With RPA@r2SCAN, we obtain for NbMoVCrC2 (P4mm) a ΔE_mix vs. P4mm NbMoCr2C2 and P4mm NbMoV2C2 of -22.55 meV per atom.